gas-phase DEA reaction FeI2(CO)4 + e⁻ → FeI(CO)4 + I⁻ by B2GP-PLYP-D3(BJ)//ωB97X-D3(BJ) (remark: not checked against measurements) -> thermochemical threshold E_th(0 K) -1.87 eV
the reaction CH2CHCO* + O* → CH2CCO* + OH* on Rh(111) by optB88-vdW//rev-vdW-DF2 (remark: the same calculation in rev-vdW-DF2 missed its lab check) -> activation energy relative to the separately adsorbed reactants 1.71 eV
Si3N4(0001) (β phase, NH2: 6.0 nm⁻², NH: 6.0 nm⁻²), Mo atom (in C5MoO5; bonded to 5 C, and to N of the surface) of the adsorbed product of the step Mo(CO)6 → Mo(CO)5* + CO, adsorption density 0.67 nm⁻² by HSE06 ΔSCF on r²SCAN+rVV10 geometries (remark: not checked against measurements; the product may have lower forms; less sure for a transition metal in a compound) -> core-level Mo 3d5/2 binding-energy shift (relative to Mo bonded to 6 C in gaseous hexacarbonylmolybdenum) -2.41 eV
gaseous TiH2F2⁻, doublet, anion of: difluorodihydridotitanium by ωB97X-D3(BJ) -> centre-to-ligand Ti–H distance 1.789 Å, centre-to-ligand Ti–F distance 1.842 Å, F–Ti–F interatomic angle 125 deg, θ(F–Ti–H) 106 deg, H–Ti–H interatomic angle 106 deg
gas-phase reaction PtCl2(tmeda) → PtCl(tmeda) + Cl, tmeda: tetramethylethylenediamine by r²SCAN-D4//PBE0-D3(BJ) (remark: not checked against measurements) -> bond dissociation enthalpy at 298 K 394.1 kJ mol⁻¹
zinc-blende BAs, lithium interstitial defect (Li_i), atoms exchanged with reservoirs of the pure elements by rev-vdW-DF2 with HSE06 band edges (remark: a lower state may be missing; not checked against measurements) -> defect formation energy at mid-gap 1.05 eV, equilibrium charge state for a mid-gap Fermi level 1 e
adsorbate-free Mo(110), Zn atom (bonded to 2 C, and to 4 Mo of the surface) of intact adsorbed ZnEt2, adsorption density 0.89 nm⁻² by r²SCAN ΔSCF on r²SCAN+rVV10 geometries (remark: not checked against measurements; at best metastable, as a reacted form is lower) -> core-level Zn 2p3/2 binding-energy shift (relative to Zn bonded to 2 C in gaseous ZnEt2, after adding the adsorbate-free surface's work function) -2.61 eV, initial-state part of the Zn 2p3/2 shift (relative to Zn bonded to 2 C in gaseous ZnEt2, after adding the adsorbate-free surface's work function) 0.78 eV, final-state (screening) part of the Zn 2p3/2 shift (relative to Zn bonded to 2 C in gaseous ZnEt2, after adding the adsorbate-free surface's work function) -3.39 eV
reaction CH3C(CH3)CHC(CH3)CH3* → Hdmpd* + H* on Ru(10-15), Hdmpd: 2,4-dimethyl-1,3-pentadiene by optB88-vdW//rev-vdW-DF2 (remark: not checked against measurements) -> ΔE_r (each adsorbed species calculated separately) -0.57 eV
H_O (one H on an O site) in amorphous In-Ga-Zn oxide with In:Ga:Zn = 1:4:1, H bound to a pair of Ga atoms at distances of 1.82 and 1.85 Å, q = 0, no O closer to H than the one at 2.64 Å by r2SCAN (remark: a learned potential made the glass) -> Bader atomic charge of H -0.47 e
a vacancy of N at the 180° domain wall on (10-10) in wurtzite AlN, the zigzag inversion boundary IDB*, at +4% biaxial strain across the polar axis, charge +1, one defect per 94 Å² of wall, wall moving held flat by HSE06 on r²SCAN+rVV10 geometries (remark: not checked against measurements; uncorrected for its images' field, which can attract the wall) -> activation energy of the single wall step that crosses the defect, taken in the easier direction 1.731 eV, energy barrier for the domain wall to step through the defect in the harder direction 1.901 eV, overall DW propagation barrier across the defect site (easier direction) 2.125 eV, E_a for domain-wall motion past the defect (overall, hard direction) 2.138 eV
CH4(ads) on clean Ni(111), non-dissociative adsorption, θ = 1.20 nm⁻² by vdW-DF2 (remark: the same calculation in r2SCAN+rVV10 missed its lab check) -> adsorption energy (negative if bound) -0.13 eV
tungsten at the coincidence-lattice interface of molybdenum (110) with the oxygen-terminated (0001) face of α-quartz SiO2, one solute atom per 1.19 nm², with SiO2 strained -0.9% and -4.3% to fit a 17:6 surface-cell match at 4.7° rotation by RPBE (remark: the same calculation in r2SCAN missed its lab check; an idealized interface, with no sites tried inside the SiO2; the partner has distorted; the conductor would break within itself first; the fracture surfaces are metastable; the bare oxygen-rich face may have a lower form) -> free-surface minus interface segregation energy per solute atom (Rice-Wang, negative = embrittling), with the solute on the Mo fracture surface 0.02 eV